Simulation summary

Task: estimate the the learned potential PET-MAD (on structures that it relaxed and DFT didn't) result for BeAg2SiO4 [I-4] (ion: Ag, by: vacancy).
Answer: vacancy-mediated Ag migration barrier (MLIP) 0.35 eV and Em(V_Ag) for 3D percolation (MLIP) 0.35 eV